Mo adatom on free-standing single-layer hexagonal BN with a four-atom vacancy (one N plus its three nearest neighbours) whose 6 rim atoms are singly H-terminated (at its final position after adsorption) was studied in r2SCAN+rVV10, where its shortest Mo–H interatomic distance equals 3.00 Å.